## In₄AlP₃As₂ [R3m]
DFT (PBE) results
remark: without LO-TO splitting
highest Γ-point phonon frequency: 414 cm⁻¹

## HfSTe [P3m1], free-standing 2D crystal, 2 ML
DFT (LDA) results
density of states N(E) averaged over approximately EF ± 0.2 eV: 0.230 states/eV per atom

## Ag₃AuAs₄O₁₂ [C2]
PBE+D4 results
remark: doubtful
reciprocal of the direction-averaged inverse hole effective mass: 5.079 m₀

## MgHg₃Zn₄S₈ [R3m]
DFT (r2SCAN) results
calculated bandgap energy: 1.25 eV

## CaSc₂CO₂ [I4/mmm], (100) face, film thickness 5.9 Å
DFT (PBE) results
average nearest-neighbour interatomic distance: 2.163 Å
distance between the top and bottom atomic planes of the slab: 3.922 Å
separation of the closest pair of atoms: 2.063 Å

## TaNb₃C₂S₄, free-standing 2D crystal
DFT (PBEsol) results
remark: doubtful
work function: 5.60 eV

## Sb₂Se₃ [Pnma], free-standing 2D crystal, 2 ML
PBE+D3(BJ) results
calculated lowest direct bandgap: 0.874 eV
observed: bulk Sb2Se3 (orthorhombic, Pnma): smallest direct gap 1.17 eV (298 K)

## TiSnS₄ [P3̄m1], neutral vacant S site (next to 3 Ti), 24 atoms per supercell, pure elements as reference
PBE+D3(BJ) results
formation enthalpy: 2.57 eV

## Ti₂Mo₂C₃Si [P6₃/mmc], Hf atom occupying a Mo lattice site, 8.33% Hf doping
DFT (PBE) results
density of states N(E) averaged over approximately EF ± 0.4 eV: 0.431 states/eV per atom

## TaWN2 [Pmm2], neutral W vacancy, 32-atom cell
DFT (PBEsol) results
density of states N(E) averaged over approximately EF ± 0.4 eV: 0.233 states/eV per atom

## wurtzite GaSb [P6₃mc], (112̄0) face, film thickness 12.8 Å
PBE+D3 results
electron affinity: 3.79 eV
observed: GaSb (zincblende, F-43m): electron affinity 4.03 eV (300 K)

## HfMoN2 [P-6m2]
DFT (PBEsol) results
bulk modulus B: 313 GPa

## Hf₂Nb₂C₂PN [I4/mmm], neutral vacant P site, 32 atoms per supercell, pure elements as reference
DFT (PBE) results
remark: doubtful: it includes the strain energy of another functional's geometry
formation enthalpy: -0.64 eV

## TaMn2Al [Fm-3m], (110) surface, 6.3 Å film
DFT (LDA) results
magnetic moment: 0.73 Bohr magnetons per atom

## CdZn₄S₄Te [R3m]
Stillinger-Weber (force field) results
VRH shear modulus G: 37.53 GPa
VRH-averaged elastic modulus E: 99.69 GPa
elastic stiffness coefficient c11: 170.3 GPa
elastic stiffness coefficient c12: 80.18 GPa
elastic stiffness coefficient c13: 62.03 GPa
elastic stiffness coefficient c33: 132.9 GPa

## hexagonal GaN, P atom occupying a N lattice site, 1/18 substitution
DFT (PBE) results
unit-cell edge length a: 3.255 Å
lattice parameter c: 5.312 Å
average distance from the dopant site to its 4 nearest neighbors: 2.228 Å
relative change in mean atomic volume: 3.827 %

## OsRuP₄ [P2₁/c]
DFT (PBE) results
electron band mass: 0.78 m₀

## rutile TiO₂, Ga atom occupying a Ti lattice site, +1.2% biaxial strain in the (001) plane, 1/8 doping
DFT (PBEsol) results
substitution energy: 5.55 eV

## TiMoSi₂ [Pmm2], Ge atom occupying a Si lattice site (next to 2 Mo, 6 Si and 4 Ti), 1/16 substitution
DFT (LDA) results
density of states N(E) averaged over approximately EF ± 0.4 eV: 0.471 states/eV per atom

## MgI₂O₆ [P2₁], F atom occupying an O lattice site (site 1 of 6), 8.33% F doping
DFT (PBE) results
remark: doubtful
highest spin magnetic moment among all atomic sites: 0.368 μB

## GaAl₃Sb₂As₂ [Amm2]
PET-OMat-S (machine-learned potential) results
formation energy per atom: -0.26 eV/atom

## tetragonal ZrO₂, (100) face, film thickness 9.0 Å
HSE06@PBE results
calculated bandgap energy: 4.90 eV
observed: bulk ZrO2 (tetragonal, P42/nmc): band gap 5.8 eV

## Ga2Al3As3Sb2 [R3m], (11-20) surface, 8.3 Å film
DFT (PBEsol) results
IP: 4.99 eV

## CaNiZnP₂ [I4̄m2], (100) face, film thickness 7.7 Å
DFT (PBEsol) results
average nearest-neighbour interatomic distance: 2.388 Å
distance between the top and bottom atomic planes of the slab: 6.415 Å
separation of the closest pair of atoms: 2.218 Å